Computed values

Within r2SCAN+rVV10, HfCl4 adsorbed on a full inhibitor layer of aniline (bound by aniline → C6H6N* + ½ H2; 4.0 per nm²), less one molecule per cell, on Ru(0001), with a quarter layer of O in hcp hollows (2×2) (1.76 nm² cell) is found to have a nearest-neighbor distance from the molecule's Hf to surface Ru of 3.38 Å, a nearest-neighbor distance from the molecule's Cl to surface Ru of 2.46 Å, a nearest-neighbor distance from the molecule's Hf to surface O of 2.01 Å, a vertical position of the precursor's Hf atom relative to the topmost non-hydrogen atom of the unperturbed layer, positive above of -2.4 Å and a total Bader charge of the adsorbed molecule of -0.11 e.